DFT results

ordered AlAs0.875Sb0.125 in No. 8, neutral Al on the As site (Al_As) (site 4 of 7), 32 atoms per supercell
functional: MS-B86bl
remark: doubtful: the moment doesn't fit the electron count, so bands are partly filled on this k-mesh
M_tot per cell: 1.226 μB
largest on-site spin moment: 0.098 μB

chalcopyrite MgGeAs2, vanadium substituting for Ge, 1 out of 8
functional: DFT-PBEsol
M_tot per cell: 1 μB
largest on-site spin moment: 0.943 μB

La3InO6 in No. 36, Pb substituting for In (Pb_In), 1 out of 4
functional: r2SCAN+rVV10
M_tot per cell: 1 μB
largest on-site spin moment: 0.277 μB

Ti3CrAl2C2 in No. 156, neutral Ti monovacancy (V_Ti) (site 1 of 3), 32 atoms per supercell
functional: hybrid DFT (HSE06)
remark: doubtful
M_tot per cell: 5.926 μB

tetragonal WO3 in No. 130, Li substituting for W (Li_W), 1 out of 8
functional: DFT-PBEsol
remark: doubtful: the moment doesn't fit the electron count, so bands are partly filled on this k-mesh
M_tot per cell: 2.532 μB
largest on-site spin moment: 0.587 μB

ordered AlAs0.75Sb0.25 in No. 24, S substituting for Sb (S_Sb), 1 out of 4
functional: vdW-DF2
remark: doubtful
M_tot per cell: 0.181 μB
largest on-site spin moment: 0.010 μB

Sr2CdO3 in No. 71, neutral F interstitial (F_i), 30 atoms per supercell
functional: DFT-PBEsol
M_tot per cell: 1 μB
largest on-site spin moment: 0.278 μB

Ag2ZnSiO4 in Pc, Au substituting for Zn, 1 in 4
functional: MS0
M_tot per cell: 1 μB
largest on-site spin moment: 0.283 μB

Mn3Rh2Se8 in No. 12, Fe substituting for Mn (Fe_Mn) (site 1 of 2), 1 out of 6
functional: hybrid DFT (HSE06)
remark: not the ground state
M_tot per cell: 21 μB
largest on-site spin moment: 4.564 μB

MoSeTe, P substituting for Te (P_Te) in a sheet, 1 out of 12
functional: DFT (r2SCAN)
M_tot per cell: 1 μB
largest on-site spin moment: 0.244 μB

Mg5CuO6 in No. 12, Fe substituting for Cu (Fe_Cu), 1 out of 4
functional: r2SCAN+rVV10
M_tot per cell: 7 μB
largest on-site spin moment: 3.924 μB

2H-CuAlO2 in P63/mmc, Pd substituting for Cu, 1 in 8
functional: BLYP+U
M_tot per cell: 1.002 μB
largest on-site spin moment: 0.430 μB

LaAuO3 in No. 11, Zn substituting for Au (Zn_Au), 1 out of 6
functional: r2SCAN+rVV10
M_tot per cell: 1 μB
largest on-site spin moment: 0.238 μB

HCrO2 in No. 9, neutral H monovacancy (V_H), 32 atoms per supercell
functional: MS-PBEl
M_tot per cell: 1 μB
largest on-site spin moment: 2.821 μB

Rb2LiInF6 in No. 225, Ba substituting for Rb (Ba_Rb), 1 out of 8
functional: DFT-PBEsol
remark: doubtful
M_tot per cell: 0.342 μB
largest on-site spin moment: 0.016 μB

β-KSiH3 in No. 62, Ga substituting for Si (Ga_Si), 1 out of 8
functional: DFT (r2SCAN)
M_tot per cell: 1 μB
largest on-site spin moment: 0.044 μB